DFT results

When I-4 ZnIn2Se4(100) with a Pm-3m KMgF3(100) overlayer is calculated with r²SCAN+rVV10 with HSE06 band edges, the barrier height for holes going from the film to the substrate is -2.34 eV and the barrier height for electrons going from the substrate to the film is 5.64 eV.
We ran r²SCAN+rVV10 with HSE06 band edges on P63mc BeO(0001)A on Cmc21 Si2N2O(110), fit 2 and found that its barrier height for holes going from the film to the substrate is -3.08 eV and its barrier height for electrons going from the substrate to the film is -0.134 eV.
When Fm-3m Rb2PbCl6(100) on Cmc21 Si2N2O(110) is calculated with r²SCAN+rVV10 with HSE06 band edges, the barrier height for holes going from the film to the substrate is -1.20 eV and the barrier height for electrons going from the substrate to the film is -5.57 eV.
When R-3c Ga2O3(01-12) with a R-3c Al2O3(01-12) overlayer, lattice match 2 is calculated with r²SCAN+rVV10 with HSE06 band edges, the barrier height for holes going from the film to the substrate is -0.642 eV and the barrier height for electrons going from the substrate to the film is 2.92 eV. In the lab, the interface of Ga2O3 with Al2O3 shows a valence band offset of 0.07 eV (Ga2O3's edge is the higher, film, ALD Al2O3, type I, error 0.20 eV, XPS) and a conduction band offset of 1.65 eV (Al2O3's edge is the higher, film on (-201) Ga2O3, XPS).
We ran r²SCAN+rVV10 with HSE06 band edges on C2/c ZnSiO3(110) on Fm-3m HfO2(111) and found that its barrier height for holes going from the film to the substrate is -1.22 eV and its barrier height for electrons going from the substrate to the film is -1.10 eV.
When R-3c LaAlO3(10-14) with a F-43m CuBr(110) overlayer is calculated with r²SCAN+rVV10 with HSE06 band edges, the barrier height for holes going from the film to the substrate is 2.64 eV and the barrier height for electrons going from the substrate to the film is -0.420 eV.
We ran r²SCAN+rVV10 with HSE06 band edges on Pnma Sb2S3(100) with a P63/m Si3N4(10-10) overlayer and found that its barrier height for holes going from the film to the substrate is -0.344 eV and its barrier height for electrons going from the substrate to the film is 3.66 eV.
We ran r²SCAN+rVV10 with HSE06 band edges on Cmc21 K2S3(010) with a R-3c Ga2O3(01-12) overlayer and found that its barrier height for holes going from the film to the substrate is -1.91 eV and its barrier height for electrons going from the substrate to the film is 0.358 eV.
We ran r²SCAN+rVV10 with HSE06 band edges on P21 Te2O5(001) with a P-3m1 MgI2(0001) overlayer and found that its barrier height for holes going from the film to the substrate is 1.49 eV and its barrier height for electrons going from the substrate to the film is 2.29 eV.
We ran r²SCAN+rVV10 with HSE06 band edges on I4/mcm SrS2(112) with a Fm-3m LiF(100) overlayer and found that its barrier height for holes going from the film to the substrate is -6.01 eV and its barrier height for electrons going from the substrate to the film is 3.47 eV.
We ran r²SCAN+rVV10 with HSE06 band edges on P63/mmc WSe2(0001) with an I4/mmm SnF4(001) overlayer and found that its barrier height for holes going from the film to the substrate is -5.78 eV and its barrier height for electrons going from the substrate to the film is -1.65 eV.
We ran r²SCAN+rVV10 with HSE06 band edges on Pm-3m KMgF3(100) on C2/m Al2O3(100) and found that its barrier height for holes going from the film to the substrate is -2.45 eV and its barrier height for electrons going from the substrate to the film is 0.705 eV.
We ran r²SCAN+rVV10 with HSE06 band edges on P-3m1 HfS2(0001) on P21/m HfSe3(001) and found that its barrier height for holes going from the film to the substrate is -1.20 eV and its barrier height for electrons going from the substrate to the film is -0.178 eV.
We ran r²SCAN+rVV10 with HSE06 band edges on C2/m ZnV2O6(001) with a P42/mnm MgF2(101) overlayer and found that its barrier height for holes going from the film to the substrate is -2.51 eV and its barrier height for electrons going from the substrate to the film is 3.54 eV.
We ran r²SCAN+rVV10 with HSE06 band edges on F-43m SiGe(110) with a Fm-3m Rb2PtCl6(110) overlayer and found that its barrier height for holes going from the film to the substrate is -1.85 eV and its barrier height for electrons going from the substrate to the film is 0.154 eV.
When Fm-3m RbF(100) on P213 ZrOS(100) is calculated with r²SCAN+rVV10 with HSE06 band edges, the barrier height for holes going from the film to the substrate is -3.75 eV and the barrier height for electrons going from the substrate to the film is 0.505 eV.
We ran r²SCAN+rVV10 with HSE06 band edges on Fm-3m MgO(100) on P-4m2 AlInAs2(001) [zincblende (100)] and found that its barrier height for holes going from the film to the substrate is -2.67 eV and its barrier height for electrons going from the substrate to the film is 2.63 eV.
When Amm2 BaTiO3(100) with a Pm-3m BaZrO3(100) overlayer is calculated with r²SCAN+rVV10 with HSE06 band edges, the barrier height for holes going from the film to the substrate is -0.260 eV and the barrier height for electrons going from the substrate to the film is 0.904 eV.
When P3121 Te(10-10) with a P42/nmc ZrO2(001) overlayer is calculated with r²SCAN+rVV10 with HSE06 band edges, the barrier height for holes going from the film to the substrate is -3.48 eV and the barrier height for electrons going from the substrate to the film is 1.80 eV.
We ran r²SCAN+rVV10 with HSE06 band edges on F-43m GaAs(111)B with a Fm-3m Li2S(111) overlayer, lattice match 2 and found that its barrier height for holes going from the film to the substrate is -1.74 eV and its barrier height for electrons going from the substrate to the film is 1.28 eV.
When P-421m BaS3(101) with a C2/c ZrMo2O8(20-1) overlayer is calculated with r²SCAN+rVV10 with HSE06 band edges, the barrier height for holes going from the film to the substrate is -3.56 eV and the barrier height for electrons going from the substrate to the film is -1.68 eV.
When P-3m1 CaZn2P2(10-11) with a Fm-3m NaCl(100) overlayer is calculated with r²SCAN+rVV10 with HSE06 band edges, the barrier height for holes going from the film to the substrate is -3.97 eV and the barrier height for electrons going from the substrate to the film is 1.22 eV.
We ran r²SCAN+rVV10 with HSE06 band edges on Pm-3m Mg3NF3(100) with a Fm-3m MgO(100) overlayer and found that its barrier height for holes going from the film to the substrate is -1.11 eV and its barrier height for electrons going from the substrate to the film is 0.0987 eV.
We ran r²SCAN+rVV10 with HSE06 band edges on F-43m AlAs(100) with a Fm-3m AgBr(100) overlayer and found that its barrier height for holes going from the film to the substrate is -1.67 eV and its barrier height for electrons going from the substrate to the film is -1.71 eV.
When Pnma SrCaGe(001) on Pnma SrCaSi(001) is calculated with r²SCAN+rVV10 with HSE06 band edges, the barrier height for holes going from the film to the substrate is 0.0788 eV and the barrier height for electrons going from the substrate to the film is 0.0938 eV.
We ran r²SCAN+rVV10 with HSE06 band edges on Fm-3m NaBr(100) on Pnma Sb2S3(100) and found that its barrier height for holes going from the film to the substrate is -1.10 eV and its barrier height for electrons going from the substrate to the film is 2.46 eV.
We ran r²SCAN+rVV10 with HSE06 band edges on R-3c Ga2O3(0001) on R-3c RhF3(0001), fit 2 and found that its barrier height for holes going from the film to the substrate is 0.113 eV and its barrier height for electrons going from the substrate to the film is 1.54 eV.
We ran r²SCAN+rVV10 with HSE06 band edges on Fm-3m RbCl(110) on C2/c Y2SiO5(20-1), fit 2 and found that its barrier height for holes going from the film to the substrate is 0.0306 eV and its barrier height for electrons going from the substrate to the film is -0.238 eV.
When Pnma SnS(100) on Pnma CsPbBr3(010) is calculated with r²SCAN+rVV10 with HSE06 band edges, the barrier height for holes going from the film to the substrate is 0.283 eV and the barrier height for electrons going from the substrate to the film is -0.155 eV.
When I41/amd TiO2(112) with a P4/nmm LiOH(001) overlayer is calculated with r²SCAN+rVV10 with HSE06 band edges, the barrier height for holes going from the film to the substrate is 2.31 eV and the barrier height for electrons going from the substrate to the film is 4.90 eV.
When P-3m1 La2O2S(01-11) with a P4mm BaTiO3(100) overlayer, lattice match 2 is calculated with r²SCAN+rVV10 with HSE06 band edges, the barrier height for holes going from the film to the substrate is -0.787 eV and the barrier height for electrons going from the substrate to the film is -1.59 eV.
When P42/mnm MgF2(101) on R-3 CaSnO3(0001) is calculated with r²SCAN+rVV10 with HSE06 band edges, the barrier height for holes going from the film to the substrate is -2.77 eV and the barrier height for electrons going from the substrate to the film is 2.06 eV.